{"formula": "zinc telluride", "case": "Te vacancy, defects of charge +2, ignoring scattering from mobile carriers", "xc": "PBEsol (partly with r²SCAN force constants) + T-matrix and Boltzmann transport", "remark": "the same calculation in r2SCAN missed its lab check on dopants that give free carriers; the defect's scattering is probably a little low; a lower structure may have been missed; this charge state may not be the stable one", "κph (T = 300 K, n_def = 1 × 10¹⁷ cm⁻³) [W/m-K]": 21.5, "300 K lattice thermal conductivity at a defect density of 1E18 cm-3 [W/m-K]": 20.6, "phononic thermal conductivity at 300 K with 1 × 10¹⁹ defects per cubic centimetre [W/m-K]": 15.2, "lattice heat conductivity for 1 × 10²⁰ defects per cubic centimetre at 300 K [W/m-K]": 6.57, "lattice thermal conductivity at 300 K for a defect concentration of 1 × 10²¹ cm⁻³ [W/m-K]": 2.16}
{"formula": "gaseous Te(NH2)(NHtBu)", "case": "name: amido(tert-butylamido)tellurium", "xc": "binary-encounter-Bethe (BEB) theory on G0W0 levels//ωB97X-D3(BJ)", "remark": "not checked against measurements", "total electron-impact ionization cross section at 50 eV [Å²]": 21.9, "total electron-impact ionization cross section at 70 eV [Å²]": 22.7, "total electron-impact ionization cross section at 100 eV [Å²]": 21.7, "total electron-impact ionization cross section at 200 eV [Å²]": 16.8, "total electron-impact ionization cross section at 500 eV [Å²]": 9.69, "total electron-impact ionization cross section at 1000 eV [Å²]": 5.83}